Calculated properties

We ran a mean-field microkinetic model on rev-vdW-DF2 (worse than guessing on published processes) on thermal atomic layer deposition of molybdenum from Mo(N(CH3)2)4 and HCOOH on the Mo(111) surface (doses: 10 Pa for 2 s then 100 Pa for 10 s, with 5 s purges) (remark: this model missed its lab check; the model has no sink for the precursor's carbon, so any that stays limits growth; saturation is unsure, as dense layers rebuild the surface; self-limited growth, with solid C favoured) and found that its net GPC (Mo, 100 °C) is 0.23 atoms/nm² and its net GPC (Mo, 300 °C) is 0.30 atoms/nm².